Simulation summary

Crystal & Symmetry & System & Theory & Remark & Result & experiment \\
\hline
MgHfF6 & Fm-3m & - & r2SCAN+rVV10 & - & net magnetic moment μ 0.0 μB per atom & - \\
Sr2GaNbO6 & I4/m & - & HSE & - & net magnetic moment μ 0.0 μB per atom & - \\
Zr4Co2Cd2In3 & P2/m & - & r²SCAN & - & E_f -0.3 eV per atom & - \\
PbTcO3 & R-3c & - & r²SCAN & - & largest atom-resolved magnetic moment 1.53 μB; μ0M 0.00 T; energy of the lowest non-ferromagnetic order relative to the ferromagnetic state -315.4 meV per magnetic atom & - \\
K2Li3AsTe & R-3m & - & HSE & - & calculated VBM–CBM gap 0.5 eV & - \\
ThCo4Ni4BeSi4 & I4/mcm & - & r²SCAN & - & ρ 8.22 g/cm³; atomisation energy per atom 5.26 eV per atom; electronic density of states at the Fermi level N(EF) 0.479 per eV per atom & - \\
VZn & P4/nmm & - & r²SCAN & - & ρ 6.99 g/cm³; atomisation energy per atom 3.03 eV per atom & - \\
Ca2LaH7 & Imm2 & - & r2SCANh & - & volume 12 Å³ per atom & - \\
InOCl & Pmmn & - & optB86b-vdW & - & ρ 4.66 g/cm³; decomposition energy (negative if stable) -4 meV per atom & density 4.64 g/cm³ \\
ordered spinel LiFe5O8 & - & - & r2SCAN+U & - & calculated VBM–CBM gap 2.1 eV & Li0.5Fe2.5O4 (alloy, spinel): optical gap 2.4 eV (absorption edge, (111) epitaxial film on Al2O3 (0001)) \\
KMnF4 & P2_1/c & - & r2SCAN+U & the magnetic order is undecided & largest atom-resolved magnetic moment 3.27 μB; μ0M 0.53 T; energy of the lowest non-ferromagnetic order relative to the ferromagnetic state 0.0 meV per magnetic atom & KMnF4 (phase not stated): ordered moment 2.83 μB (for Mn, 1.5 K, neutron powder diffraction) \\
Lu4PdGa12 & Im-3m & - & r²SCAN & - & volume 18 Å³ per atom & - \\
CuNiF5 & C2 & - & r2SCAN+U & - & E_f -1.9 eV per atom & - \\
LiNi2RhO6 & C2/m & - & r²SCAN & - & volume 10 Å³ per atom & - \\
Li2NiFe3F12 & P2 & transition: Curie & r2SCAN+U fit to orders & - & mean-field TC from exchange constants fitted to the energies of magnetic configurations 147 K; θCW (fit to energies of magnetic configurations) -28 K; magnon band width W_mag (fit to spin configurations) 50 meV; spin-wave stiffness D from energy mapping 34 meV Å² & - \\
IrVO4 & P21212 & - & r²SCAN & - & largest atom-resolved magnetic moment 0.84 μB; μ0M 0.00 T & - \\
CaPdSb & P6_3/mmc & - & r²SCAN & - & ρ 6.00 g/cm³; decomposition energy (negative if stable) 68 meV per atom; atomisation energy per atom 3.85 eV per atom; electronic density of states at the Fermi level N(EF) 0.97 per eV per atom & - \\
Ho6PtAu & Amm2 & - & r²SCAN & 4f moments left out; the magnetic order is undecided & largest atom-resolved magnetic moment 0.18 μB; μ0M 0.14 T; absolute spin polarisation at the Fermi level 6 %; energy of the lowest non-ferromagnetic order relative to the ferromagnetic state 3 meV per magnetic atom & - \\
half-Heusler LiCdP & - & - & an optimally tuned hybrid with spin-orbit coupling & - & calculated VBM–CBM gap 1.4 eV & band gap 1.3 eV (half-Heusler) \\
As2SeS2 & Cc & - & r2SCAN+rVV10 & - & ρ 3.68 g/cm³; decomposition energy (negative if stable) 46 meV per atom; atomisation energy per atom 3.12 eV per atom & - \\
MnS & Pm-3m & - & r²SCAN & - & E_f -0.5 eV per atom & MnS (cubic): formation enthalpy -214.2 kJ/mol (298 K) \\
Rb2MnGeCl6 & Fm-3m & - & r²SCAN & - & volume 27 Å³ per atom & - \\
Ca3UN4 & I4/mmm & - & GGA-PBE & - & volume 15 Å³ per atom & - \\
eitelite Na2Mg(CO3)2 & - & - & HSE & - & net magnetic moment μ 0.0 μB per atom & - \\